Calculated properties

Compound; System; Functional; Remark; Result
antimony replacing one titanium atom 2.8 Å below the C54 TiSi₂(131) surface terminated by silicon and titanium; axes a < b < c, Sb relaxes off the site; RPBE on rescaled rev-vdW-DF2 geometries; "the same calculation in rev-vdW-DF2 missed its lab check on pure metals; a host atom moved far off its site"; "formation energy of substitutional Sb at the Ti site relative to SbH₃(g) − 3/2 H₂(g) and Ti(s) 3.42 eV; segregation energy ΔE_seg referenced to a like site 4.6 Å beneath the surface (negative values favour this site) -0.05 eV"
P substituting for Ru in amorphous Ru₄₆W₂₈N₂₆; mean over sites; PBEsol on r2SCAN geometries; "not checked against measurements; a learned potential made the glass; only 2 sites gave a value"; ΔE_sub, reference: bulk P, bulk Ru -1.14 eV
single Mg impurity on a subsurface Ni site 4.0 Å deep in ferromagnetic Ni(111); -; rev-vdW-DF2; this method missed its lab check on pure metals; Mg-on-Ni substitutional formation energy E_form with chemical potentials from the elemental solids (Ni ferromagnetic) -0.12 eV
Nb in place of one Si atom 3.1 Å below the Si-terminated PtSi(011) surface; axes b < a < c, Nb relaxes off the site; rev-vdW-DF2; this method missed its lab check on pure metals; "E_sub (Nb replacing Si, solid Nb and Si as references) 1.49 eV; segregation energy ΔE_seg referenced to a like site 5.1 Å beneath the surface (negative values favour this site) -0.39 eV"
V on Ru's site in amorphous Ru37Ta37N26; mean over sites; PBEsol on r2SCAN geometries; "not checked against measurements; a learned potential made the glass; only 2 sites gave a value"; ΔE_sub, reference: bulk V, bulk Ru -0.10 eV
Ir in place of one Si atom in the top plane of the Mo/Si-terminated tetragonal MoSi2(110) surface; -; BEEF-vdW on rescaled rev-vdW-DF2 geometries; the same calculation in rev-vdW-DF2 missed its lab check on pure metals; "E_sub (Ir replacing Si, solid Ir and Si as references) -0.24 eV; segregation energy ΔE_seg referenced to a like site 4.5 Å beneath the surface (negative values favour this site) -3.08 eV"
substitutional Mn atom in the top layer of Cu(100); -; rev-vdW-DF2; this method missed its lab check on pure metals; "Mn-for-Cu replacement energy relative to a single Mn atom in vacuum and solid Cu -3.35 eV; segregation energy ΔE_seg referenced to a like site 5.4 Å beneath the surface (negative values favour this site) 0.10 eV"
single Ir dopant replacing a host atom 3.0 Å under the Mo(100) surface; -; r2SCAN+rVV10 on rescaled rev-vdW-DF2 geometries; the same calculation in rev-vdW-DF2 missed its lab check on pure metals; "E_sub (Ir replacing Mo, solid Ir and Mo as references) 0.37 eV; segregation energy ΔE_seg referenced to a like site 4.6 Å beneath the surface (negative values favour this site) 0.33 eV"